With LDA on r2SCAN+rVV10 geometries, we obtain for a slab model of the monoclinic Hf₀.₅Zr₀.₅O₂ (010) surface (P21/c, free-standing, 6 cation layers) (alternating Hf and Zr planes, +1.5% biaxial strain, clean surfaces) (remark: not checked against measurements) a surface energy (mean of both faces, relative to the equally strained crystal) of 1.74 J m⁻², an E − E_bulk(monoclinic P21/c, unstrained) of 519.6 meV per cation, an E_bulk(parent crystal, same strain) − E_bulk(monoclinic P21/c, unstrained) of 25.1 meV per cation and an absolute vacuum-level difference between the two surfaces of 0.02 eV. With GGA-PBEsol, we obtain for the (465) surface plane of copper (Cu) in #225 (vicinal to (111), no surface reconstruction) (remark: not checked against measurements) a surface energy of 1.77 J m⁻². When Cu (Fm-3m) is measured, the mean surface energy is 1.65 J/m². Calculations on a (101̄0) slab in vacuum with 6 cation layers cleaved from bulk wurtzite ZnO (space group P6_3mc) (2 by 1 cell, each surface having taken up 1 NH₃ for every 34 Å²) with one-shot HSE06 on r2SCAN+rVV10 orbitals and geometries (remark: not checked against measurements) yield a surface energy (mean of both faces, relative to the crystal and free NH3 at 0 K) of 0.47 J m⁻², an excess energy over bulk wurtzite (space group P63mc) and isolated NH₃ at 0 K of 82.8 meV per cation and a binding energy per adsorbed NH₃ relative to the pristine film (negative for favorable binding) of -1.122 eV. Calculations on a polar o-phase (Pca21) HfO₂ (100) film with 6 layers of metal ions and vacuum on both sides (bulk P along [001], HF surface density of 1 per 25 Å² on each of the two faces) with PBEsol on r2SCAN+rVV10 geometries (remark: not checked against measurements) yield a surface energy (mean of both faces, relative to the crystal and free HF at 0 K) of 0.12 J m⁻², a relative energy ΔE taking the bulk m-phase (P21/c) and isolated HF at 0 K as zero of 91.6 meV per cation, a polymorph energy of the bulk from which the slab was cut, measured from the monoclinic (P21/c) bulk of 60.0 meV per cation and a binding energy per adsorbed HF relative to the pristine film (negative for favorable binding) of -2.386 eV. With r2SCAN+rVV10 on rescaled PBEsol geometries, we obtain for the (331) surface plane of titanium nitride (TiN) in #225 (unreconstructed vicinal with (111) terraces ending in N, next-to-lowest-energy edge termination in PBEsol with chemical potentials halfway between their limits, least coordinated site 2-coordinate N, 0.33 extra N per repeat compared with bulk and terraces) (remark: not checked against measurements; a single point with large forces left, so relaxing it would change the energy; run without spin, though a magnetic state lies lower; may include a rearrangement that the flat terrace's cell can't make) a surface energy (chemical potentials midway between the pure elements' limits) of 5.11 J m⁻². With r2SCAN+rVV10//rev-vdW-DF2, we obtain for the (211) surface plane of titanium trialuminide (Al₃Ti) in #139 (outer planes as cut: Ti/Al/Al/Al at depths of 0.0/0.4/0.8/1.3 Å, axes: 3.8 × 3.8 × 8.6 Å) (remark: not checked against measurements) a surface energy (at mid-range chemical potentials) of 2.47 J m⁻². With r2SCAN+rVV10, we obtain for a free-standing α-Ga₂O₃(011̄2) slab (corundum, R3̄c) with 8 cation layers (bare slab, Miller indices for a 5.0 × 5.0 × 13.4 Å cell) (remark: not checked against measurements) a surface energy (mean of both faces) of 1.78 J m⁻², an energy relative to the bulk β (C2/m) phase of 368.2 meV per cation, an energy of the crystal that it was cut from relative to the bulk β (C2/m) phase of -1.3 meV per cation and an absolute vacuum-level difference between the two surfaces of 0.00 eV. With r2SCAN+rVV10, we obtain for an isolated slab with 5 metal-atom layers built from bulk antipolar Pbca ZrO₂ in the (100) orientation (bare slab, Miller indices for a 10.1 × 5.3 × 5.1 Å cell) (remark: not checked against measurements; it may have no barrier to the lower form; only metastable) a surface energy (mean of both faces) of 2.20 J m⁻², an energy above the bulk monoclinic (P21/c) polymorph of 755.3 meV per cation, a ΔE above the lowest-energy configuration found for the same film of 5 meV per cation and an absolute vacuum-level difference between the two surfaces of 0.06 eV. With LDA on r2SCAN+rVV10 geometries, we obtain for free-standing TiO₂ in the rutile structure (P42/mnm, (001) slab, thickness = 10 cation layers) (2 by 2 cell, each surface having taken up 2 NH₃ for every 84 Å²) (remark: not checked against measurements) a surface energy (mean of both faces, relative to the crystal and free NH3 at 0 K) of 1.01 J m⁻² and a binding energy per adsorbed NH₃ relative to the pristine film (negative for favorable binding) of -1.511 eV. With optB88-vdW//rev-vdW-DF2, we obtain for the (111) surface plane of cobalt disilicide (CoSi₂) in #225 (outer planes as cut: Si/Co/Si/Si at depths of 0.0/0.8/1.5/3.1 Å) (remark: not checked against measurements) a surface energy of 1.51 J m⁻². With r2SCAN+rVV10 on rescaled PBEsol geometries, we obtain for the (331) surface plane of nickel disilicide (NiSi₂) (fluorite structure, unreconstructed, terrace ending in a whole Si-Ni-Si layer, vicinal to (111), second lowest-energy edge termination in PBEsol at midway chemical potentials, whose least coordinated atom is Ni with 4 neighbours, with 1 fewer Si atom per period than the crystal and its terraces would have) (remark: not checked against measurements) a surface energy (chemical potentials midway between the pure elements' limits) of 1.64 J m⁻². Calculations on the (110) surface plane of Rh₂Si in #62 (outer planes as cut: Rh/Rh/Rh/Rh at depths of 0.0/0.4/0.6/1.0 Å, axes: 5.5 × 3.9 × 7.4 Å) with rev-vdW-DF2 (remark: not checked against measurements) yield a surface energy (at mid-range chemical potentials) of 2.72 J m⁻², a surface energy (Si-poor limit) of 2.57 J m⁻² and a surface energy (Si-rich limit) of 2.87 J m⁻². With RPBE//rev-vdW-DF2, we obtain for the (0001) surface plane of vanadium disilicide (VSi₂) in #180 (remark: not checked against measurements) a surface energy of 1.90 J m⁻². Calculations on free-standing SnO₂ in the rutile structure (P42/mnm, (100) slab, thickness = 10 cation layers) (uncovered surfaces) with r2SCAN+rVV10 (remark: not checked against measurements) yield a surface energy (mean of both faces) of 1.68 J m⁻², a total energy minus that of the bulk rutile (P42/mnm) phase of 319.3 meV per cation and an absolute vacuum-level difference between the two surfaces of 0.01 eV. Calculations on the (4 4 -1) surface of RuAl in Pm-3m (unreconstructed, vicinal to (110), second lowest-energy edge termination in PBEsol at midway chemical potentials, whose least coordinated atom is Ru with 7 neighbours, with 0.5 fewer Al atoms per period than the crystal and its terraces would have) with RPBE on rescaled PBEsol geometries (remark: not checked against measurements) yield a surface energy (chemical potentials midway between the pure elements' limits) of 2.46 J m⁻². Calculations on a freestanding (111)-oriented cubic fluorite CeO₂ (Fm-3m) film 5 cation layers thick (1 O removed per 51 Å² of each surface, with 2 F added in place of each) with LDA on r2SCAN+rVV10 geometries (remark: not checked against measurements) yield a surface energy (mean of both faces, relative to the crystal and free HF and H2O at 0 K) of 0.48 J m⁻², an energy relative to the bulk cubic (fluorite, Fm-3m) phase and free HF and H2O at 0 K of 151.5 meV per cation, a reaction energy ΔEr of the pristine film with HF, releasing H₂O, per O replaced by 2 F (negative if favourable) of -1.730 eV and an absolute vacuum-level difference between the two surfaces of 0.00 eV.